Computed values

transition-state theory on r2SCAN+rVV10 (no better than guessing on published processes) predicts that the initial uptake of bis(cyclopentadienyl)ruthenium with no inhibitor on bare Ru(0001) as against amorphous SiO2 with 4.1 × 10¹⁴ OH/cm² (precursor pressure of 10 Pa) (remark: this method missed its lab check on sticking probabilities; first steps on ideal surfaces, not a film's selectivity; one patch of a glass that a learned potential made; the slab has a lower form; this approach missed its lab check on selectivity; uptake on Ru(0001) may be too high) has a log10[uptake rate on Ru(0001) / uptake rate on SiO2] at 150 °C of 18.2, a log10[uptake rate on Ru(0001) / uptake rate on SiO2] at 250 °C of 14.6 and a log10[uptake rate on Ru(0001) / uptake rate on SiO2] at 350 °C of 12.2.